Simulation summary

We ran vdW-DF2 on the La2YNi2B2N3(100) surface (I4/mmm) (film 5.5 angstroms in thickness) (remark: doubtful: it includes the strain energy of another functional's geometry) and found that its E_surf is 1.38 J m⁻².
When the (110) surface of C54 TiSi2 (Fddd) (4.1 Å film) is calculated with r2SCAN, the E_surf is 2.02 J m⁻².
When the In3Al2P3Sb2(11-20) surface (R3m) (film 8.4 angstroms in thickness) is calculated with PBEsol, the E_surf is 0.52 J m⁻².
We ran optB88-vdW on the (110) surface of RuRh4Al5 (P4/mmm) (4.2 Å film) (remark: doubtful: it includes the strain energy of another functional's geometry) and found that its E_surf is 2.20 J m⁻².
We ran PBEsol on the (10-10) surface of Ta3V3Rh2 (R32) (8.0 Å film) and found that its E_surf is 3.06 J m⁻².
We ran r²SCAN+SOC on the Sc2Ir3Ga(10-10) surface (P-3m1) (film 11.5 angstroms in thickness) (remark: doubtful: it includes the strain energy of another functional's geometry) and found that its E_surf is 2.28 J m⁻².
We ran PET-OMat-S (machine-learned potential) on the Mg3Pd2Ag3(10-10) surface (P-62m) (film 12.6 angstroms in thickness) and found that its E_surf is 1.08 J m⁻².
When the (100) surface of AgSbS2 (Pnma) (12.3 Å film) is calculated with PBEsol, the E_surf is 0.36 J m⁻².
We ran HSE06 on the NiAs-type AlP(10-10) surface (film 15.5 angstroms in thickness) (remark: doubtful: it includes the strain energy of another functional's geometry) and found that its E_surf is 1.17 J m⁻².
We ran MACE-MPA-0 (machine-learned potential) on the Mg4Au2In(10-11) surface (R-3m) (film 11.9 angstroms in thickness) and found that its E_surf is 0.63 J m⁻².
When the (110) surface of UAu2Al2 (Cmme) (4.3 Å film) is calculated with HSE03 (remark: not the ground state; doubtful: it includes the strain energy of another functional's geometry), the E_surf is 1.26 J m⁻².
We ran LDA on the CaAs2(001) surface (Pnma) (film 15.5 angstroms in thickness) (remark: doubtful: it includes the strain energy of another functional's geometry) and found that its E_surf is 0.82 J m⁻².
When the Rb2AgVSe4(100) surface (Fddd) (film 5.9 angstroms in thickness) is calculated with PBEsol, the E_surf is 0.71 J m⁻².
When the (100) surface of BaCu2Si (Pmmn) (8.3 Å film) is calculated with GAM (remark: doubtful: it includes the strain energy of another functional's geometry), the E_surf is 0.74 J m⁻².
When the (100) surface of MgHg2Zn2Te5 (Imm2) (4.4 Å film) is calculated with PBEsol, the E_surf is 0.22 J m⁻².
We ran r²SCAN+D4+SOC on the BaMgS2(100) surface (Pmmn) (film 12.5 angstroms in thickness) (remark: doubtful: it includes the strain energy of another functional's geometry) and found that its E_surf is 0.72 J m⁻².
When the (11-20) surface of Cs3K2AuAs2 (R-3m) (14.9 Å film) is calculated with r²SCAN+SOC (remark: doubtful: it includes the strain energy of another functional's geometry), the E_surf is 0.34 J m⁻².
We ran r2SCAN on the MoFe2Al(110) surface (Fm-3m) (film 8.2 angstroms in thickness) (remark: not the ground state; doubtful: it includes the strain energy of another functional's geometry) and found that its E_surf is 2.50 J m⁻².
We ran HSE06 on the HfTa5Mo4(101) surface (P4/mmm) (film 6.3 angstroms in thickness) (remark: doubtful: it includes the strain energy of another functional's geometry) and found that its E_surf is 3.09 J m⁻².
When the In3GaNAs3(010) surface (Cm) (film 4.0 angstroms in thickness) is calculated with r2SCAN, the E_surf is 0.40 J m⁻².
We ran WC on the (001) surface of V2MoO6 (P42/mnm) (8.2 Å film) (remark: doubtful: it includes the strain energy of another functional's geometry) and found that its E_surf is 1.38 J m⁻².
We ran r2SCAN on the ordered LaIn0.5Ga0.5(110) surface (Fm-3m) (film 16.2 angstroms in thickness) and found that its E_surf is 0.85 J m⁻².
We ran r2SCAN on the β-LiAlH4(001) surface (film 5.2 angstroms in thickness) and found that its E_surf is 0.17 J m⁻².
When the Sr4Cu2Al3(010) surface (C2/m) (film 4.0 angstroms in thickness) is calculated with r2SCAN, the E_surf is 0.72 J m⁻².
We ran SevenNet-l3i5 (machine-learned potential) on the (010) surface of La6PAs5 (C2/m) (12.9 Å film) and found that its E_surf is 0.99 J m⁻².
When the MgNbCo2(110) surface (P4/mmm) (film 8.6 angstroms in thickness) is calculated with HSE06 (remark: doubtful: it includes the strain energy of another functional's geometry), the E_surf is 2.02 J m⁻².
We ran LDA on the BaRh4Sn6(001) surface (I-42m) (film 14.4 angstroms in thickness) (remark: doubtful: it includes the strain energy of another functional's geometry) and found that its E_surf is 1.17 J m⁻².
When the TiNi2Si3(101) surface (I4/mmm) (film 7.3 angstroms in thickness) is calculated with r2SCAN, the E_surf is 1.95 J m⁻².
When the In2S2Se(001) surface (C2/c) (film 6.0 angstroms in thickness) is calculated with PBEsol, the E_surf is 0.29 J m⁻².
We ran PBEsol on the MnRhAs(11-20) surface (P63mc) (film 6.0 angstroms in thickness) and found that its E_surf is 1.47 J m⁻².
When the ordered ZnS0.75Te0.25(11-20) surface (R3m) (film 9.8 angstroms in thickness) is calculated with r²SCAN+D3(BJ)-ATM, the E_surf is 0.45 J m⁻².
We ran r²SCAN+rVV10 on the (110) surface of Zr4CoPd (P4/mcc) (9.1 Å film) and found that its E_surf is 1.85 J m⁻².